DFT results

At the DFT (PBEsol) level, Y₂ScAlO₆ (P6̄m2) ((0001) biaxial strain, ε∥ = +1%, ε⊥ = 0) (remark: without LO-TO splitting) shows a highest Γ-point phonon frequency of 815 cm-1.
At the MACE-MPA-0 (machine-learned potential) level, Hf₂Ta₃MoC₆ (Cm) (remark: without LO-TO splitting) shows a highest Γ-point phonon frequency of 732 cm-1.
According to DFT (PBE), CuBiSCl₂ (Cmcm) (uniaxial strain ∥ [010]: -1%) (remark: without LO-TO splitting) has a highest Γ-point phonon frequency of 310 cm-1.
At the MACE-MPA-0 (machine-learned potential) level, Ru₂RhCo (P2/m) (remark: without LO-TO splitting) shows a highest Γ-point phonon frequency of 199 cm-1.
At the MACE-MPA-0+D3(BJ) (machine-learned potential) level, CdZnPbO₄ (Pmma) (remark: without LO-TO splitting) shows a highest Γ-point phonon frequency of 563 cm-1.
According to DFT (PBEsol), Sn2PbSi (P-4m2) (remark: without LO-TO splitting) has a highest Γ-point phonon frequency of 302 cm-1.
According to DFT (PBEsol), BaPbZr2O6 (Cm) (remark: without LO-TO splitting) has a highest Γ-point phonon frequency of 716 cm-1.
At the DFT-LDA level, Ge₄SeTe₃ (C2/m) (remark: without LO-TO splitting) shows a highest Γ-point phonon frequency of 172 cm-1.
According to DFT (PBEsol), Ge₃C (P4̄m2) (remark: without LO-TO splitting) has a highest Γ-point phonon frequency of 581 cm-1.
At the SevenNet-l3i5 (machine-learned potential) level, Cu2SiO4 (I41/amd) (remark: without LO-TO splitting) shows a highest Γ-point phonon frequency of 832 cm-1.
At the SevenNet-l3i5 (machine-learned potential) level, La₂RuBiO₆ (Fm3̄m) (remark: without LO-TO splitting) shows a highest Γ-point phonon frequency of 755 cm-1.
According to PET-MAD-S 1.6 (machine-learned potential), Sc₅Y₂N₇ (R3̄m) (remark: without LO-TO splitting) has a highest Γ-point phonon frequency of 637 cm-1.